DFT results

BaCu(CO3)F2 [P63/m] was studied in r2SCAN+rVV10, where its computed smallest direct band-gap energy E_g,dir equals 1.29 eV.

the rubidium ruthenium oxide Rb4RuO5 [C2] was studied in DFT-HSE06, where its computed smallest direct band-gap energy E_g,dir equals 2.67 eV and its ρ_calc equals 4.16 g/cm^3.

Within DFT-HSE06, KMgH3 [Pm-3m] is found to have a computed smallest direct band-gap energy E_g,dir of 5.92 eV.

Au2HgSTe [P31] was studied in DFT-HSE06, where its computed smallest direct band-gap energy E_g,dir equals 2.69 eV.

La2O2(CO3) [Cmcm] was studied in DFT-PBE, where its computed smallest direct band-gap energy E_g,dir equals 3.89 eV.

Within DFT-HSE06, the manganese titanium fluoride MnTiF5 [P-1] is found to have a computed smallest direct band-gap energy E_g,dir of 3.41 eV.

BrCl5Eu3 [P3m1] was studied in r2SCAN+rVV10, where its computed smallest direct band-gap energy E_g,dir equals 1.22 eV.

FeGe2LiO6 [C2/c] was studied in r2SCAN+U, where its computed smallest direct band-gap energy E_g,dir equals 2.98 eV.

GaAlN2 [P3m1] was studied in DFT-HSE06, where its computed smallest direct band-gap energy E_g,dir equals 4.25 eV.

chlorine oxytrifluoride [P21/c] was studied in r2SCAN+rVV10, where its computed smallest direct band-gap energy E_g,dir equals 4.35 eV.

Within DFT-HSE06, cubic trisodium antimonide [Fm-3m] is found to have a computed smallest direct band-gap energy E_g,dir of 1.15 eV. Measurements on Na3Sb (hexagonal, P63/mmc) find a band gap of 1.1 eV (n-type photocathode).

RbMnO2 [P21/c] was studied in r2SCAN+U+rVV10, where its computed smallest direct band-gap energy E_g,dir equals 1.35 eV.

Within HSEsol, P2SSi2 [Cmc21] is found to have a computed smallest direct band-gap energy E_g,dir of 2.21 eV, a ρ_calc of 2.54 g/cm^3 and a signed distance to the hull of all other phases (positive above) of 52 meV/atom.

the yttrium cadmium oxide Y2CdO4 [Fd-3m] was studied in r2SCAN+U, where its computed smallest direct band-gap energy E_g,dir equals 3.09 eV.

MnSn3S4 [Pmn21] was studied in DFT-r2SCAN, where its computed smallest direct band-gap energy E_g,dir equals 1.00 eV.

Within DFT-HSE06, rubidium tetrabromopalladate(II) [C2/m] is found to have a computed smallest direct band-gap energy E_g,dir of 2.89 eV.